With r2SCAN+U and HSE06, we obtain for orthorhombic O5 P1 W1 (P212121, #19) (remark: signs depend on the cell's orientation) a piezoelectric tensor component e14 of -0.12 C m⁻², a piezoelectric tensor component e25 of -0.27 C m⁻² and a piezoelectric tensor component e36 of -0.23 C m⁻².

Calculations on tetragonal As2 Cu1 Ga3 Te2 (P-4m2, #115) with r2SCAN+rVV10 and r2SCAN (remark: signs depend on the cell's orientation) yield a piezoelectric tensor component e15 of -0.17 C m⁻² and a piezoelectric tensor component e31 of -0.15 C m⁻².

With r2SCAN+U and HSE06, we obtain for triclinic Mn1 O14 P4 V1 (P1, #1) (remark: signs depend on the cell's orientation) a piezoelectric tensor component e21 of -0.08 C m⁻², a piezoelectric tensor component e22 of -0.14 C m⁻², a piezoelectric tensor component e23 of 0.00 C m⁻², a piezoelectric tensor component e24 of -0.22 C m⁻², a piezoelectric tensor component e25 of 0.01 C m⁻² and a piezoelectric tensor component e26 of 0.06 C m⁻².

With r2SCAN, we obtain for monoclinic As1 Cu1 O4 Tl2 (P21, #4) (remark: signs depend on the cell's orientation) a piezoelectric tensor component e34 of -0.02 C m⁻² and a piezoelectric tensor component e36 of -0.11 C m⁻².

With r2SCAN+rVV10 and r2SCAN, we obtain for orthorhombic F1 I1 O2 (P212121, #19) (remark: signs depend on the cell's orientation) a piezoelectric tensor component e14 of 0.66 C m⁻², a piezoelectric tensor component e25 of 0.87 C m⁻² and a piezoelectric tensor component e36 of 1.00 C m⁻².

Calculations on trigonal ordered MoTe1.5Se0.5 (P3m1, #156) with r2SCAN+rVV10 and r2SCAN (remark: signs depend on the cell's orientation) yield a piezoelectric tensor component e15 of 0.02 C m⁻², a piezoelectric tensor component e22 of 0.03 C m⁻², a piezoelectric tensor component e31 of 0.03 C m⁻² and a piezoelectric tensor component e33 of 0.19 C m⁻².

With r2SCAN, we obtain for AgBS2 (I-42d) (remark: signs depend on the cell's orientation) a piezoelectric tensor component e14 of 0.33 C m⁻² and a piezoelectric tensor component e36 of 0.04 C m⁻².

Calculations on monoclinic Ca1 Mg1 O7 Si2 Sr1 (P21, #4) with r2SCAN (remark: signs depend on the cell's orientation) yield a piezoelectric tensor component e14 of -0.17 C m⁻², a piezoelectric tensor component e16 of -0.17 C m⁻², a piezoelectric tensor component e21 of -0.50 C m⁻², a piezoelectric tensor component e22 of -0.40 C m⁻², a piezoelectric tensor component e23 of -0.04 C m⁻² and a piezoelectric tensor component e25 of 0.02 C m⁻².

Calculations on rhombohedral Co2 Fe1 Ge1 O6 (R3, #146) with r2SCAN+U and HSE06 (remark: signs depend on the cell's orientation) yield a piezoelectric tensor component e11 of 0.02 C m⁻², a piezoelectric tensor component e14 of -0.03 C m⁻², a piezoelectric tensor component e15 of 0.63 C m⁻², a piezoelectric tensor component e22 of 0.42 C m⁻², a piezoelectric tensor component e31 of 0.09 C m⁻² and a piezoelectric tensor component e33 of 0.26 C m⁻².

Calculations on orthorhombic Ge3 Na1 P3 (Pmc21, #26) with r2SCAN (remark: signs depend on the cell's orientation) yield a piezoelectric tensor component e15 of -0.13 C m⁻², a piezoelectric tensor component e24 of -0.11 C m⁻², a piezoelectric tensor component e31 of -0.18 C m⁻², a piezoelectric tensor component e32 of -0.11 C m⁻² and a piezoelectric tensor component e33 of 0.35 C m⁻².

Calculations on LuBiO3 (R3c) with r2SCAN (remark: signs depend on the cell's orientation) yield a piezoelectric tensor component e15 of -2.28 C m⁻², a piezoelectric tensor component e22 of -1.77 C m⁻², a piezoelectric tensor component e31 of -3.33 C m⁻² and a piezoelectric tensor component e33 of -2.30 C m⁻².

Calculations on monoclinic H4 K1 Li1 N2 O6 S2 (P21, #4) with r2SCAN (remark: signs depend on the cell's orientation) yield a piezoelectric tensor component e14 of 0.05 C m⁻², a piezoelectric tensor component e16 of -0.03 C m⁻², a piezoelectric tensor component e21 of -0.08 C m⁻², a piezoelectric tensor component e22 of -0.17 C m⁻², a piezoelectric tensor component e23 of 0.10 C m⁻² and a piezoelectric tensor component e25 of 0.03 C m⁻².

Calculations on LaZnFeSnO6 (Pc) with r2SCAN+U and HSE06 (remark: signs depend on the cell's orientation) yield a piezoelectric tensor component e31 of 0.06 C m⁻², a piezoelectric tensor component e32 of 0.26 C m⁻², a piezoelectric tensor component e33 of 0.20 C m⁻² and a piezoelectric tensor component e35 of -0.03 C m⁻².

With r2SCAN+U and HSE06, we obtain for NaDyNiWO6 (P21) (remark: signs depend on the cell's orientation) a piezoelectric tensor component e14 of 0.05 C m⁻², a piezoelectric tensor component e16 of 0.21 C m⁻², a piezoelectric tensor component e21 of 0.54 C m⁻², a piezoelectric tensor component e22 of 0.46 C m⁻², a piezoelectric tensor component e23 of 0.40 C m⁻² and a piezoelectric tensor component e25 of -0.15 C m⁻².

With r2SCAN, we obtain for rhombohedral Ba1 C1 O3 (R3m, #160) (remark: signs depend on the cell's orientation) a piezoelectric tensor component e15 of 0.05 C m⁻², a piezoelectric tensor component e22 of -0.01 C m⁻², a piezoelectric tensor component e31 of -0.27 C m⁻² and a piezoelectric tensor component e33 of -0.60 C m⁻².

With r2SCAN, we obtain for Ti2NiRuSb2 (I-42d) (remark: signs depend on the cell's orientation) a piezoelectric tensor component e14 of 1.06 C m⁻² and a piezoelectric tensor component e36 of 1.14 C m⁻².

With r2SCAN+rVV10 and r2SCAN, we obtain for tetragonal In2 Mg1 Te4 (P-42m, #111) (remark: signs depend on the cell's orientation) a piezoelectric tensor component e14 of 0.15 C m⁻² and a piezoelectric tensor component e36 of 0.20 C m⁻².

With r2SCAN, we obtain for monoclinic H3 Li1 O6 Se2 (Pc, #7) (remark: signs depend on the cell's orientation) a piezoelectric tensor component e31 of 0.01 C m⁻², a piezoelectric tensor component e32 of -0.07 C m⁻², a piezoelectric tensor component e33 of 0.06 C m⁻² and a piezoelectric tensor component e35 of -0.14 C m⁻².

With r2SCAN and HSE06, we obtain for monoclinic Gd1 La15 O24 (C2, #5) (remark: signs depend on the cell's orientation) a piezoelectric tensor component e34 of -0.04 C m⁻² and a piezoelectric tensor component e36 of 0.00 C m⁻².

With r2SCAN+rVV10 and r2SCAN, we obtain for monoclinic Ag2 Si1 Te3 (Cc, #9) (remark: signs depend on the cell's orientation) a piezoelectric tensor component e11 of 0.24 C m⁻², a piezoelectric tensor component e12 of 0.03 C m⁻², a piezoelectric tensor component e13 of -0.14 C m⁻², a piezoelectric tensor component e15 of -0.06 C m⁻², a piezoelectric tensor component e24 of 0.10 C m⁻² and a piezoelectric tensor component e26 of -0.11 C m⁻².

Calculations on triclinic Ce1 Hf3 O8 (P1, #1) with r2SCAN (remark: signs depend on the cell's orientation) yield a piezoelectric tensor component e31 of 0.15 C m⁻², a piezoelectric tensor component e32 of 0.43 C m⁻², a piezoelectric tensor component e33 of 0.95 C m⁻², a piezoelectric tensor component e34 of -0.08 C m⁻², a piezoelectric tensor component e35 of -0.03 C m⁻² and a piezoelectric tensor component e36 of 0.46 C m⁻².

Calculations on tetragonal Ag2 Mg1 Sn1 Te4 (I-42m, #121) with r2SCAN+rVV10 and r2SCAN (remark: signs depend on the cell's orientation) yield a piezoelectric tensor component e14 of -0.09 C m⁻² and a piezoelectric tensor component e36 of -0.10 C m⁻².

Calculations on monoclinic I2 Mg1 O6 (P21, #4) with r2SCAN (remark: signs depend on the cell's orientation) yield a piezoelectric tensor component e34 of 0.82 C m⁻² and a piezoelectric tensor component e36 of -0.07 C m⁻².

With r2SCAN, we obtain for tetragonal Ga1 Pt2 Sb1 Zr2 (I-42d, #122) (remark: signs depend on the cell's orientation) a piezoelectric tensor component e14 of -0.21 C m⁻² and a piezoelectric tensor component e36 of -0.18 C m⁻².

Calculations on monoclinic (H3O)Al(H5O2)F5·2H2O (Pc, #7) with r2SCAN+rVV10 and r2SCAN (remark: signs depend on the cell's orientation) yield a piezoelectric tensor component e11 of 0.10 C m⁻², a piezoelectric tensor component e12 of 0.05 C m⁻², a piezoelectric tensor component e13 of 0.07 C m⁻², a piezoelectric tensor component e15 of 0.02 C m⁻², a piezoelectric tensor component e24 of 0.03 C m⁻² and a piezoelectric tensor component e26 of 0.06 C m⁻².

With r2SCAN and HSE06, we obtain for half-Heusler GdNiSb (remark: signs depend on the cell's orientation) a piezoelectric tensor component e14 of 0.37 C m⁻².

Calculations on tetragonal Ga2 Mg1 Te4 (I-4, #82) with r2SCAN+rVV10 and r2SCAN (remark: signs depend on the cell's orientation) yield a piezoelectric tensor component e14 of 0.07 C m⁻², a piezoelectric tensor component e15 of 0.02 C m⁻², a piezoelectric tensor component e31 of 0.01 C m⁻² and a piezoelectric tensor component e36 of 0.11 C m⁻².

Calculations on monoclinic Ba1 Cl2 Cu2 O6 Te2 (P21, #4) with r2SCAN and HSE06 (remark: signs depend on the cell's orientation) yield a piezoelectric tensor component e34 of 0.00 C m⁻² and a piezoelectric tensor component e36 of -0.10 C m⁻².

With r2SCAN+U and HSE06, we obtain for Ba3Mo2O8 (C2) (remark: signs depend on the cell's orientation) a piezoelectric tensor component e14 of -0.45 C m⁻², a piezoelectric tensor component e16 of -0.34 C m⁻², a piezoelectric tensor component e21 of -0.71 C m⁻², a piezoelectric tensor component e22 of -1.07 C m⁻², a piezoelectric tensor component e23 of -0.73 C m⁻² and a piezoelectric tensor component e25 of -0.41 C m⁻².

With r2SCAN+rVV10 and r2SCAN, we obtain for monoclinic As3 P1 Sn2 Zn2 (C2, #5) (remark: signs depend on the cell's orientation) a piezoelectric tensor component e34 of -0.02 C m⁻² and a piezoelectric tensor component e36 of -0.03 C m⁻².

Calculations on PtP2S6 (C2) with r2SCAN+rVV10 and r2SCAN (remark: signs depend on the cell's orientation) yield a piezoelectric tensor component e34 of 0.01 C m⁻² and a piezoelectric tensor component e36 of 0.00 C m⁻².

With r2SCAN+rVV10 and r2SCAN, we obtain for orthorhombic KB5O6(OH)4·2H2O (Aea2, #41) (remark: signs depend on the cell's orientation) a piezoelectric tensor component e15 of -0.01 C m⁻², a piezoelectric tensor component e24 of -0.08 C m⁻², a piezoelectric tensor component e31 of -0.02 C m⁻², a piezoelectric tensor component e32 of -0.04 C m⁻² and a piezoelectric tensor component e33 of 0.04 C m⁻².